First-principles data

Within PBEsol (partly with r2SCAN force constants) + T-matrix and Boltzmann transport, $\mathrm{Ca_{In}}$ in bixbyite In$_2$O$_3$ (C2 site of the In sublattice, net charge -1, 1x10^20 defects per cm^3, ignoring scattering by free electrons and holes) (remark: the same calculation in r2SCAN missed its lab check on dopants that give free carriers; the defect's scattering is probably a little low) is found to have a relative reduction in κ$_{ph}$ (300 K) of 4.4 % and an additional thermal resistivity at 300 K of 3.6 m K/kW.

Within DFT-HSE06, an O vacancy with added H and F near the interface of amorphous SiO2 on amorphous InGaZnO4 (1.3 Å into the amorphous InGaZnO4 from interface 1) (remark: one site in one model; a lower structure may be missing; not checked against measurements) is found to have a binding energy (positive if bound) relative to a free H atom and a free F atom (charge +2 before and after) of 7.90 eV, a binding energy (positive if bound) relative to a free H atom and a free F atom (Fermi level at the VBM of amorphous InGaZnO4) of 7.90 eV, a binding energy (positive if bound) relative to a free H atom and a free F atom (Fermi level at mid-gap of amorphous InGaZnO4) of 7.90 eV and a binding energy (positive if bound) relative to a free H atom and a free F atom (Fermi level at the CBM of amorphous InGaZnO4) of 7.90 eV.

The reaction HfCp(NMe2)3 → Hf(C5H5)(NMe2)2* + NMe2* (HfCp(NMe2)3 = (cyclopentadienyl)tris(dimethylamido)hafnium) at a full inhibitor layer of 1,3-dimethylimidazol-2-ylidene (bound by IMe → C5H7N2* + ½ H2; 3.8 per nm²) on bare Ru(0001) surface (10 Pa gas pressure, 1.57 nm² cell) was studied in transition-state theory on r2SCAN+rVV10 (remark: not checked against measurements; a surface atom is drawn up, over an unknown barrier; from a constrained structure, not a true saddle; with estimated vibrations), where its log10 of the prefactor of the reaction from the adsorbed state in s⁻¹ at 250 °C equals 8.4 and its log k (base 10, k in s⁻¹) for the surface reaction from the adsorbed state at 250 °C equals -46.2.

Within HISS, oxygen vacancy point defect in non-crystalline InGaZnO$_4$ (model 7 (168 atoms/cell), Fermi level at E$_C$, reservoir ½O$_2$) (remark: a learned potential made the glass; not checked against measurements; corrected for the glass's own relaxation) is found to have a sum of the lowest formation energy and the long-range migration barrier, charge +2 of 4.41 eV.

Within HSE06 ΔSCF, a Si atom (bonded to 1 H at 1.48 Å, 1 O at 1.75 Å and 2 Si at 2.29 to 2.33 Å; bonded to the added H; 1.8 Å into the Si from the interface) at a regular Si-Si bond with added H (charge +1; 1.1 Å into the Si from the interface) in a stack of SiO$_2$/Si(001) (model 3) (remark: atoms' shifts narrowly missed their lab check; one small model of the interface; the named bond stays whole, and another breaks; the frozen core made Si's shifts 12% too large in test molecules) is found to have a ΔE$_B$(Si 2p) referenced to the mean E$_B$ inside the Si without the defect of 1.46 eV.

Within transition-state theory on ωB97M-V//r2SCAN+rVV10, the reaction SiMe3(NMe2) → SiMe3* + NMe2* (SiMe3(NMe2) = (dimethylamino)trimethylsilane) on aminated m-HfO$_2$(001) (3.8 μ-NH$_2$ and 3.8 μ-OH per nm²) (10 Pa gas pressure, 1.06 nm² cell) (remark: r2SCAN+rVV10 missed its lab check on sticking probabilities; the slab has a lower form; with estimated vibrations) is found to have a log k (base 10, k in s⁻¹) for the surface reaction from the adsorbed state at 250 °C of 2.1.

Within ωB97M-V//ωB97X-D3(BJ), the gas-phase formation of SiHI(CH$_3$)$_2$ and CH$_4$ from SiH(CH$_3$)$_3$ and HI by protonolysis is found to have an Eckart tunnelling factor κ at 100 °C for the highest TS of 1, an Eckart tunnelling factor κ at 200 °C for the highest TS of 1, an Eckart tunnelling factor κ at 300 °C for the highest TS of 1 and an Eckart tunnelling factor κ at 400 °C for the highest TS of 1.

Within ωB97M-V/SMD//B3LYP-D4, the transition state in the aqueous cleavage of the Ga-N bond of Ga(OH)2(H2O)-NHGa(OH)2(H2O) (a cluster model of GaN) by water (3 further explicit waters, in pure water, hydrolysis; at this point: Ga-N breaks) is found to have a Wiberg bond index of the Ga–N bond to the leaving group of 0.13, an intrinsic atomic orbital (IAO) charge on the Ga center of 1.35 e and a leaving N atom charge (IAO) of -0.99 e.

an isolated pair of neutral Mn and Ru atoms (lowest electronic state found, relative to the separate atoms) was studied in scalar-relativistic MP2 (remark: not checked against measurements), where its potential energy of interaction with the atoms 2 Å apart equals -0.429 eV.

Within DFT-r2SCAN, an O atom (bonded to 1 In and 2 Ga; 3.22 Å from the defect) at an O vacancy holding two H (charge +2; as one H on metal and a hydroxyl; the missing O was bonded to 1 In and 2 Ga; nearest metals In at 2.0 Å, Ga at 2.2 Å, Ga at 2.2 Å, Ga at 3.2 Å and In at 3.3 Å) in amorphous In-Ga oxide (In:Ga = 1:1) (remark: such values missed their lab check; a learned potential made the glass; the structure isn't a minimum in HSE06) is found to have a nuclear quadrupole coupling constant C_Q of ¹⁷O of 5.40 MHz and a η$_Q$ of 0.51.

Within PBE0-D3(BJ), gaseous GaCl3(NCMe) (NCMe: acetonitrile) is found to have a coordination bond length Ga-Cl, central atom to ligand of 2.140 Å, a coordination bond length Ga-N, central atom to ligand of 2.064 Å, an IAO partial charge of the central Ga atom of 0.79 e and a Bader charge of the central Ga atom of 1.70 e.

Within ωB97M-V//ωB97X-D3(BJ), gaseous P(SH)2 (name: bis(sulfanyl)phosphorus) (remark: not checked against measurements) is found to have a vertical ionization energy of 7.47 eV, an adiabatic ionisation energy of 7.29 eV, a vertical electron affinity of 0.87 eV, an electron affinity E(optimized neutral) − E(optimized anion) of 1.71 eV and a vertical detachment energy of the anion of 2.09 eV.

an O vacancy in amorphous In-Ga-Zn oxide (In:Ga:Zn = 4:1:1) (mean over samples) was studied in HSE06 + transition-state theory with r2SCAN prefactors (remark: a learned potential made the glass; not checked against measurements), where its log D (base 10, D in cm²/s) for the +2 charge state at 100 °C equals -19.5, its log D (base 10, D in cm²/s) for the +2 charge state at 200 °C equals -15.6, its log D (base 10, D in cm²/s) for the +2 charge state at 300 °C equals -13.1 and its log D (base 10, D in cm²/s) for the +2 charge state at 400 °C equals -11.4.

the gas-phase dissociative electron attachment e⁻ + TiCl3(OEt) → TiCl2(OEt) + Cl⁻ was studied in PBE0-D3(BJ)//ωB97X-D3(BJ) (remark: not checked against measurements), where its thermodynamic energy threshold E$_{thr}$ at 0 K equals 0.44 eV.

Within DFT (LDA), Ba,Ta-codoped polar orthorhombic Hf$_{0.5}$Zr$_{0.5}$O$_2$ (Pca2₁) with 6.25% Ba and 12.5% Ta on the cation sites (relaxed lattice parameters and positions (zero stress), one Hf$_{13}$Zr$_{13}$Ta$_4$Ba$_2$O$_{64}$ SQS, no configurational averaging) is found to have a mean static dielectric constant at fixed strain of 24.8, a long-axis (a) static dielectric constant, strain-clamped of 22.4, a low-frequency dielectric constant along [010], clamped cell of 27.3 and a static relative permittivity ε$_r$ along the polar c-axis at constant strain of 24.6.

subsurface interstitial O under the Al-terminated γ-TiAl(110) surface (indices of the four-atom cell, the most weakly bound atom of an adsorbed layer of 4.4 O atoms/nm² (3 per cell), with the others left on the surface, most stable site up to 2.15 Å deep) was studied in rev-vdW-DF2, where its Δz of O from the topmost clean-surface atoms (positive outward) equals -2.68 Å, its shortest O–Al distance equals 1.83 Å, its shortest O–Ti distance equals 2.03 Å, its distance from O to its nearest O neighbor in the adlayer equals 4.03 Å and its Bader net atomic charge Q(O) equals -1.57 e.

Within RPBE//rev-vdW-DF2, the reaction MoCp(CO)2(NO)* → MoCp(CO)(NO)* + CO* on Mo(110) precovered with 1.7 (Cp) per nm² (1.75 nm² surface supercell) is found to have a saddle-point energy with respect to the gaseous reactant of -2.94 eV.

Within DFT-r2SCAN, AlN (wurtzite), Mg content 16.7% and Ti content 16.7% of cation sites ((0001) film, in-plane biaxial strain +3%, a single quasi-random Al$_{32}$Mg$_8$Ti$_8$N$_{48}$ configuration) (remark: not checked against measurements) is found to have a unit-cell parameter a of 3.285 Å and a c-axis length of 4.854 Å.

Within r2SCAN+rVV10, ZrO$_2$:Ca (Pca2₁, 3.12% cation-site substitution, 1.56% of O sites vacant for charge balance) (Zr$_{31}$CaO$_{63}$ SQS (one configuration), (001) film, in-plane strain -1% biaxial, single domain, long axis labelled 1, polarization axis labelled 3 with its sense taken from the fluorite parent) (remark: not checked against measurements) is found to have a C44 of 85 GPa, a C55 of 86 GPa and a C66 of 123 GPa.

RuSi(110) (CsCl prototype, Ru/Si termination) with Sn on one Si site 2.1 Å deep was studied in RPBE on rescaled rev-vdW-DF2 geometries (remark: the same calculation in rev-vdW-DF2 missed its lab check on pure metals), where its formation energy of substitutional Sn on the Si site (relative to bulk solid α-Sn and Si) equals 2.33 eV and its ΔE$_{seg}$ (this site minus the equivalent site at 4.2 Å depth) equals 0.00 eV.

Within DFT-HSE06, interstitial H near the a-HfO$_2$/a-Al$_2$O$_3$ interface (on the a-Al$_2$O$_3$ side, 0.8 Å from interface 2, bonds: 1 O at charge +1, 2 Hf at charge -1) (remark: one site in one model; the H stays a proton, with its electrons on the stack's own atoms; a charge may be bound only by the small cell) is found to have a total spin magnetisation in charge state 0 of 1 μB, a shortest interatomic distance from the H atom to a bonded neighbour, O, charge state 0 of 0.978 Å, an IAO charge of the H atom, charge state 0 of 0.38 e and a maximum on-site spin moment from Hirshfeld partitioning, on Hf, charge state 0 of 0.36 μB.

Within r2SCAN+rVV10, one Ar atom in Ta$_2$O$_5$ (amorphous) (static structure, most stable location in one simulation box, center-to-nearest-atom distance in undisturbed glass: 2.35 Å, shortest contact: Ar···O 2.63 Å) (remark: a learned potential made the glass) is found to have a net atomic charge on Ar (Bader) of 0.00 e, a Δr$_{max}$ of the host atoms of 0.30 Å and a ΔE$_{strain}$ of the amorphous host of 0.24 eV.

Within r2SCAN+rVV10, a free-standing (101) slab of polar orthorhombic (Pca21) ZrO$_2$ with 12 cation layers (polar axis along c, clean surfaces, labeled by the as-cut polarization) (remark: not checked against measurements; the film left that phase as it relaxed, and what it became depends on the search) is found to have a mean bond length in cation plane 1 from the P+ surface of 2.081 Å, a mean bond length in cation plane 2 from the P+ surface of 2.106 Å, a mean bond length in cation plane 3 from the P+ surface of 2.144 Å, a mean bond length in cation plane 4 from the P+ surface of 2.142 Å, a mean bond length in cation plane 5 from the P+ surface of 2.155 Å and a mean bond length in cation plane 6 from the P+ surface of 2.152 Å.

The reaction GeH4(g) → GeH3* + H* (dissociative adsorption) at two neighbouring atoms of a step's edge (bare Si and bare Si) on 4H-SiC(000$\bar{1}$) with bilayer-height steps and H termination away from the reaction site (surface cell area 2.62 nm²) was studied in ωB97M-V//r2SCAN+rVV10 (remark: r2SCAN+rVV10 missed its lab check on barriers; a barrierless path may exist; a spin crossing wasn't calculated; a structure isn't fully relaxed; its electronic state is in doubt), where its activation energy from the adsorbed state equals 0.11 eV, its apparent activation energy (TS relative to the separated reactants) equals -0.16 eV and its overall kinetic barrier (largest cumulative energy climb between any state and a later one) equals 0.11 eV.

Within DD-PBE0 on HSE06 geometries, $\mathrm{H_{i}}$ in GaP (gallium phosphide) (charge 0, spin 1/2, about C3v symmetry, nucleus: Ga with 4 P at 2.37 to 2.63 Å, with the most spin) (remark: this charge is never the stable one; the isotropic part lacks core polarization) is found to have a Fermi contact term for ⁶⁹Ga of 1341 MHz and a b(⁶⁹Ga) (axial hf term, A∥ = a + 2b) of 61.6 MHz.

Within harmonic transition-state theory on rev-vdW-DF2, the reaction CoF* → Co* + F* on Co/Si-terminated CoSi(100) (remark: this method missed its lab check on barriers; the saddle has no imaginary mode on a rigid slab) is found to have a log10 of the forward rate coefficient in s⁻¹ at 200 °C of 8.0, a log10 of the forward rate coefficient in s⁻¹ at 300 °C of 8.8, a log10 of the forward rate coefficient in s⁻¹ at 400 °C of 9.5 and a log10(k$_{rev}$/s⁻¹) at 300 °C, per site at unit coverages of 8.5.

The band of the umbrella of SnH3 bonded to Si (one mode per cell) at the reacting site after the step SnH4(g) → SnH3* + H* (at an adatom and the nearest rest atom (bare Si and bare Si)) on clean Si(111)-2×2 with adatoms (1.5 nm² supercell) was studied in DFT-PBEsol (remark: not checked against measurements; the product may have lower forms), where its infrared intensity I$_⊥$ (per cell, field perpendicular to the surface plane) equals 92 km/mol.

Within DFT-r2SCAN, the O-site N dopant in amorphous InGaZnO (In/Ga/Zn = 1/1/2) (O site, d(O–Ga) = 1.84, 1.88 Å and d(O–Zn) = 1.97 Å in the pristine structure, E$_F$ = E$_{CBM}$, chemical potentials from ½N$_2$ and ½O$_2$) (remark: a learned potential made the glass; not checked against measurements, and a related check on crystals missed; a single hole may be bound too weakly; one site in one model) is found to have a defect formation energy, q = 0 of 4.15 eV.

The reaction In(Me2amd)2* + F* → In vacancy + InF(Me2amd)2(g) (Me2amd = N,N'-dimethylacetamidinate) at a top In atom (originally bonded to 6 F) on InF$_3$(01$\bar{1}$2) surface (surface unit cell of 1.17 nm²) was studied in HSE06-D3(BJ)//r2SCAN+rVV10 (remark: not checked against measurements; a state may be metastable), where its desorption energy (E$_{des}$) of the etch product equals 3.84 eV.

Within rev-vdW-DF2, the reaction Ir(CH2CHCHCH2)Cp(g) + 1/4 N2H4(g) → Ir(s) + CpH(g) + CH2CHCHCH2(g) + 1/4 N2(g) (remark: this method missed its lab check, putting depositions too far uphill) is found to have a reaction energy (electronic) of -0.69 eV, a Gibbs reaction energy at 200 °C, all gases at 1 bar each of -1.66 eV, a Gibbs reaction energy at 300 °C, all gases at 1 bar each of -1.84 eV and a Gibbs reaction energy at 400 °C, all gases at 1 bar each of -2.02 eV.

Within r2SCAN+rVV10 on rescaled r2SCAN geometries, one carbon atom captured by a single vacancy in Rh (Fm$\bar{3}$m) (remark: not checked against measurements) is found to have a log10 of the vacancy-to-host-atom ratio at which half of the carbon is trapped at 100 °C of -8.3, a log10 of the vacancy-to-host-atom ratio at which half of the carbon is trapped at 400 °C of -5.0 and a log10 of the vacancy-to-host-atom ratio at which half of the carbon is trapped at 800 °C of -3.4.

Within DFT-r2SCAN, the (0001) surface of intermetallic Ni$_2$Al$_3$ (P$\bar{3}$m1) (D513 structure, 19.4 Å slab, relaxed in the 1×1 cell, cut between atomic planes 1.44 Å apart, with Al outermost on both sides, for the Al atom 1.58 Å below the outermost atom) is found to have an outward displacement from the ideal bulk position of 0.06 Å, a displacement parallel to the surface from the ideal bulk site of 0.00 Å, a Bader charge of 1.80 e and a minimum Al-Ni distance of 2.409 Å.